Calculations on gaseous Ga(OEt)3 (name: triethoxogallium) with binary-encounter-Bethe (BEB) theory on G0W0 levels//ωB97X-D3(BJ) (remark: not checked against measurements) yield a total electron-impact ionization cross section at 12 eV of 0.605 Å², a total electron-impact ionization cross section at 15 eV of 2.70 Å², a total electron-impact ionization cross section at 20 eV of 8.05 Å², a total electron-impact ionization cross section at 30 eV of 16.2 Å², a total electron-impact ionization cross section at 50 eV of 23.5 Å² and a total electron-impact ionization cross section at 70 eV of 25.4 Å².
With binary-encounter-Bethe (BEB) theory on G0W0 levels//ωB97X-D3(BJ), we obtain for gaseous ScCl3(C2H4) (name: trichloro(ethylene)scandium) (remark: not checked against measurements) a total electron-impact ionization cross section at 12 eV of 0.166 Å², a total electron-impact ionization cross section at 15 eV of 2.87 Å², a total electron-impact ionization cross section at 20 eV of 7.41 Å², a total electron-impact ionization cross section at 30 eV of 13.5 Å², a total electron-impact ionization cross section at 50 eV of 18.2 Å² and a total electron-impact ionization cross section at 70 eV of 19.0 Å².
With binary-encounter-Bethe (BEB) theory on G0W0 levels//ωB97X-D3(BJ), we obtain for gaseous AlH2(nPr) (name: dihydrido(propyl)aluminium) (remark: not checked against measurements) a total electron-impact ionization cross section at 12 eV of 0.429 Å², a total electron-impact ionization cross section at 15 eV of 2.04 Å², a total electron-impact ionization cross section at 20 eV of 5.32 Å², a total electron-impact ionization cross section at 30 eV of 9.68 Å², a total electron-impact ionization cross section at 50 eV of 12.7 Å² and a total electron-impact ionization cross section at 70 eV of 13.1 Å².
Calculations on gaseous FeBr(CO)3 (name: bromotricarbonyliron) with binary-encounter-Bethe (BEB) theory on Hartree-Fock orbitals with an ωB97M-V threshold (remark: not checked against measurements; a ground state's spin is unsure) yield a total electron-impact ionization cross section at 12 eV of 0.850 Å² and a total electron-impact ionization cross section at 15 eV of 2.20 Å².
With binary-encounter-Bethe (BEB) theory on G0W0 levels//ωB97X-D3(BJ), we obtain for gaseous AsH3 (name: arsine) (remark: not checked against measurements) a total electron-impact ionization cross section at 12 eV of 0.291 Å², a total electron-impact ionization cross section at 15 eV of 1.16 Å², a total electron-impact ionization cross section at 20 eV of 2.63 Å², a total electron-impact ionization cross section at 30 eV of 4.43 Å², a total electron-impact ionization cross section at 50 eV of 5.44 Å² and a total electron-impact ionization cross section at 70 eV of 5.40 Å².
With binary-encounter-Bethe (BEB) theory on G0W0 levels//ωB97X-D3(BJ), we obtain for gaseous PH2(SiH3) (name: (silyl)phosphine) (remark: not checked against measurements) a total electron-impact ionization cross section at 12 eV of 0.414 Å², a total electron-impact ionization cross section at 15 eV of 1.84 Å², a total electron-impact ionization cross section at 20 eV of 4.34 Å², a total electron-impact ionization cross section at 30 eV of 7.52 Å², a total electron-impact ionization cross section at 50 eV of 9.34 Å² and a total electron-impact ionization cross section at 70 eV of 9.31 Å².
With binary-encounter-Bethe (BEB) theory on G0W0 levels//ωB97X-D3(BJ), we obtain for gaseous TaF5(PMe3) (name: pentafluoro(trimethylphosphine)tantalum) (remark: not checked against measurements) a total electron-impact ionization cross section at 12 eV of 0.158 Å², a total electron-impact ionization cross section at 15 eV of 0.927 Å², a total electron-impact ionization cross section at 20 eV of 5.13 Å², a total electron-impact ionization cross section at 30 eV of 12.2 Å², a total electron-impact ionization cross section at 50 eV of 19.0 Å² and a total electron-impact ionization cross section at 70 eV of 21.2 Å².
With binary-encounter-Bethe (BEB) theory on G0W0 levels//ωB97X-D3(BJ), we obtain for gaseous Ta(CH2SiMe3)Cl4 (name: tetrachloro(trimethylsilylmethyl)tantalum) (remark: not checked against measurements) a total electron-impact ionization cross section at 12 eV of 0.639 Å², a total electron-impact ionization cross section at 15 eV of 4.66 Å², a total electron-impact ionization cross section at 20 eV of 13.3 Å², a total electron-impact ionization cross section at 30 eV of 24.5 Å², a total electron-impact ionization cross section at 50 eV of 32.9 Å² and a total electron-impact ionization cross section at 70 eV of 34.2 Å².
Calculations on gaseous Ge2H6 (name: digermane) with binary-encounter-Bethe (BEB) theory on G0W0 levels//ωB97X-D3(BJ) (remark: not checked against measurements) yield a total electron-impact ionization cross section at 12 eV of 0.285 Å², a total electron-impact ionization cross section at 15 eV of 2.03 Å², a total electron-impact ionization cross section at 20 eV of 4.72 Å², a total electron-impact ionization cross section at 30 eV of 8.08 Å², a total electron-impact ionization cross section at 50 eV of 9.88 Å² and a total electron-impact ionization cross section at 70 eV of 9.77 Å².